Calculated properties

r2SCAN run on Ti2AgN (P4/nmm) finished: heat of formation = -1.01 eV atom⁻¹
PBE0 run on Sr16YHf7O32 (Pm) finished: heat of formation = -3.21 eV atom⁻¹
r2SCAN run on HfZr2Si4Se (#119) finished: heat of formation = -0.89 eV atom⁻¹
r2SCAN run on AgTa4S8 (#194) finished: heat of formation = -1.12 eV atom⁻¹
r2SCAN run on Y2Hf2N3(31-1) (#12) finished: work function φ = 3.03 eV
HSE06 run on MgHfN2 (I41/amd) finished: heat of formation = -1.54 eV atom⁻¹
r2SCAN run on CsCaDySe3 (#14) (remark: 4f levels left out) finished: calculated band gap Eg = 2.40 eV
HSE06 run on Ra2CeRuO6 (#225) finished: calculated Eg^dir = 1.88 eV